{"compound": "HgIn2Te3Se", "space_group": "P212121", "method": "r²SCAN+rVV10", "energy of formation [eV/atom]": -0.42}
{"compound": "2H-LiNbSe₂", "method": "r2SCAN meta-GGA", "energy of formation [eV/atom]": -1.24}